PtPd$_6$Cu (P4/mmm), neutral copper vacancy, 32-atom supercell, referenced to the pure elements
functional: MS-B86bl
remark: doubtful: it includes the strain energy of another functional's geometry
formation energy: 1.6 eV

KMgH$_9$C$_2$O$_{10}$ (P$\bar{1}$), neutral hydrogen vacancy (site 1 of 5), 46-atom supercell, referenced to the pure elements
functional: LDA
remark: doubtful: it includes the strain energy of another functional's geometry
formation energy: 3.1 eV

Mg$_4$PtPdGe$_2$(11$\bar{2}$0) (P$\bar{6}$m2), film 10.9 angstroms in thickness
functional: r2SCAN
mean distance to the nearest neighbour: 2.629 Å
distance between the film's outermost nuclei: 9.170 Å
shortest distance between two atoms: 2.416 Å

Ta$_3$NbNi$_4$ (I4mm)
functional: r2SCAN
density: 12.65 g/cm³
mean distance to the nearest neighbour: 2.570 Å
lattice constant a: 4.449 Å
lattice constant c: 11.55 Å
mean distance from Ta to its 14 nearest neighbours: 2.873 Å
mean distance from Nb to its 14 nearest neighbours: 2.875 Å